Relaxed structures from a DFT study of the reaction CH3OH* → CH2OH* + H* on Ir(111) precovered with 9.7 O per nm²

They can include metastable forms and reference structures, such as a clean host or a free molecule. Learned potentials proposed many of the starting structures, and made any amorphous part.

A slab (Ir96O10), relaxed in rev-vdW-DF2 with the first 64 atoms held:
106
Lattice="10.9144 0 0 -5.4572 9.4522 0 0 0 27.5" pbc="T T F"
Ir 1.364 0.788 6
Ir 4.093 0.788 6
Ir 6.822 0.788 6
Ir 9.55 0.788 6
Ir 0 3.151 6
Ir 2.729 3.151 6
Ir 5.457 3.151 6
Ir 8.186 3.151 6
Ir -1.364 5.514 6
Ir 1.364 5.514 6
Ir 4.093 5.514 6
Ir 6.822 5.514 6
Ir -2.729 7.877 6
Ir 0 7.877 6
Ir 2.729 7.877 6
Ir 5.457 7.877 6
Ir 0 0 8.228
Ir 2.729 0 8.228
Ir 5.457 0 8.228
Ir 8.186 0 8.228
Ir -1.364 2.363 8.228
Ir 1.364 2.363 8.228
Ir 4.093 2.363 8.228
Ir 6.822 2.363 8.228
Ir -2.729 4.726 8.228
Ir 0 4.726 8.228
Ir 2.729 4.726 8.228
Ir 5.457 4.726 8.228
Ir -4.093 7.089 8.228
Ir -1.364 7.089 8.228
Ir 1.364 7.089 8.228
Ir 4.093 7.089 8.228
Ir 0 1.575 10.456
Ir 2.729 1.575 10.456
Ir 5.457 1.575 10.456
Ir 8.186 1.575 10.456
Ir -1.364 3.938 10.456
Ir 1.364 3.938 10.456
Ir 4.093 3.938 10.456
Ir 6.822 3.938 10.456
Ir -2.729 6.301 10.456
Ir 0 6.301 10.456
Ir 2.729 6.301 10.456
Ir 5.457 6.301 10.456
Ir -4.093 8.665 10.456
Ir -1.364 8.665 10.456
Ir 1.364 8.665 10.456
Ir 4.093 8.665 10.456
Ir 1.364 0.788 12.684
Ir 4.093 0.788 12.684
Ir 6.822 0.788 12.684
Ir 9.55 0.788 12.684
Ir 0 3.151 12.684
Ir 2.729 3.151 12.684
Ir 5.457 3.151 12.684
Ir 8.186 3.151 12.684
Ir -1.364 5.514 12.684
Ir 1.364 5.514 12.684
Ir 4.093 5.514 12.684
Ir 6.822 5.514 12.684
Ir -2.729 7.877 12.684
Ir 0 7.877 12.684
Ir 2.729 7.877 12.684
Ir 5.457 7.877 12.684
Ir 8.165 0.012 14.909
Ir 1.368 2.341 14.908
Ir -1.342 2.354 14.886
Ir 4.076 2.373 14.926
Ir 6.831 2.36 14.926
Ir -0.013 4.734 14.897
Ir 2.75 4.734 14.908
Ir 5.469 4.715 14.883
Ir 8.178 4.734 14.91
Ir -1.375 7.092 14.91
Ir 1.383 7.074 14.886
Ir 4.109 7.1 14.911
Ir 6.805 7.099 14.919
Ir -2.713 9.448 14.883
Ir 0.008 9.446 14.926
Ir 5.456 9.433 14.911
Ir 5.518 1.541 17.149
Ir -1.277 3.977 17.122
Ir 1.328 3.96 17.059
Ir 0.011 6.207 17.122
Ir 0.03 1.636 17.158
Ir 2.696 1.642 17.178
Ir 8.178 1.562 17.155
Ir 4.019 3.934 17.178
Ir 6.837 3.965 17.202
Ir 2.692 6.245 17.158
Ir -2.688 6.278 17.16
Ir 5.43 6.357 17.182
Ir -1.379 8.637 17.201
Ir 4.138 8.639 17.157
Ir -4.154 8.661 17.182
Ir 1.371 8.678 17.155
O 4.109 0.831 18.411
O 9.562 0.804 18.421
O 5.428 3.116 18.412
O 8.324 3.185 18.423
O 6.832 5.552 18.44
O 0.039 7.74 18.424
O -2.756 7.849 18.44
O 2.721 7.859 18.42
O 1.348 0.837 18.475
O 4.043 5.504 18.476
